First-principles data

- Nb<sub>5</sub>Ir<sub>7</sub> (space group Pmm2), -1.2% uniaxial strain parallel to [010]: DFT (r2SCAN) distance from Ir to its farthest first-shell neighbor 2.892 angstrom, average transverse strain 0.366 %
- IrNi5 (space group C2/m), +1.6% uniaxial strain along [001]: DFT (PBEsol) distance from Ir to its farthest first-shell neighbor 2.543 angstrom, average transverse strain -0.488 %
- Ba<sub>3</sub>NiRu<sub>2</sub>Ir<sub>3</sub>As<sub>6</sub> (space group F222), +2.4% equibiaxial strain in (100): DFT (r2SCAN) distance from Ir to its farthest first-shell neighbor 2.438 angstrom, strain component in the direction normal to (100) -1.513 %
- Ta<sub>2</sub>V<sub>4</sub>FeIr (space group Pm), +0.5% uniaxial strain parallel to [010]: DFT (r2SCAN) distance from Ir to its farthest first-shell neighbor 2.775 angstrom, average transverse strain -0.112 %
- ordered W0.5Mo0.5IrCo2 (space group Amm2), (001) in-plane biaxial strain of +1%: DFT (PBEsol) distance from Ir to its farthest first-shell neighbor 2.727 angstrom, strain component in the direction normal to (001) -0.728 %
- V<sub>2</sub>IrRh (space group Cmmm): DFT (r2SCAN) distance from Ir to its farthest first-shell neighbor 2.916 angstrom
- Hf<sub>2</sub>FeIr<sub>3</sub> (space group Cmmm), -0.75% uniaxial strain parallel to [001]: DFT (PBEsol) distance from Ir to its farthest first-shell neighbor 2.955 angstrom, average transverse strain 0.327 %
- Co<sub>2</sub>Ag<sub>2</sub>Ir<sub>3</sub> (space group Cm), +0.8% equibiaxial strain in (001): DFT (PBEsol) distance from Ir to its farthest first-shell neighbor 3.106 angstrom, strain component in the direction normal to (001) -0.831 %